Calculated properties

According to Boltzmann equation in r2SCAN, Sc₂SO₆ [No. 19] has a fraction of the phonon thermal conductivity carried by interband tunneling at room temperature (r2SCAN BTE) of 10.79 %, a max/min LTC anisotropy at room temperature (DFT-r2SCAN + BTE) of 1.11, a lowest directional κL at room temperature (r2SCAN) of 4.95 W/mK, a r2SCAN Boltzmann-equation mean phonon linewidth relative to frequency at room temperature of 1.64 % and an average κL at room temperature (BTE, r2SCAN) of 5.28 W/mK.
According to r2SCAN+U, Ba₂NiO₆H₆ [No. 14] has a wavenumber of the lowest optical phonon at the Γ point of 63 cm-1.
At the G0W0 from r2SCAN, with spin-orbit coupling where it matters, at 300 K level, Ta₃YO₉ [No. 11] shows a m*_DOS (holes, G0W0) of 8.21 m_0.
According to Ziman's formula (on r2SCAN's electron-phonon coupling, with PBEsol's spin-orbit correction), La2Te [I4/mmm] has a temperature coefficient of resistivity (TCR) due to electron-phonon scattering at room temperature of 0.342 % per K.
According to DFT-r2SCAN, Ba3In2O6 [I4/mmm] has an optical dielectric constant of 4.24, a wavenumber of the lowest optical phonon at the Γ point of 60 cm-1, a maximum zone-center phonon frequency with LO-TO splitting of 618 cm-1, a lowest IR-active phonon frequency of 76 cm-1 and a birefringence in the static limit of 0.9.
According to HSEsol, InZn₂NaTe₄ [No. 121] has a theoretical min. direct gap of 1.85 eV, a theoretical band gap with SOC of 1.54 eV, a density ρ of 5.04 g/cc and a decomposition energy ΔEd (compound minus competing phases) of 53 meV/atom.
According to r2SCAN+rVV10, the (110) surface of KRbTe [No. 129] has an E_surf of 0.3 J/m2.
At the r2SCAN+U level, CuGdO₂ [No. 166] shows a Λ50 (r2SCAN+U phonon BTE, 300 K) of 161.0 nm and a relative weight of four-phonon processes in the scattering of heat-conducting phonons at room temperature (r2SCAN+U Boltzmann transport) of 14.0 %.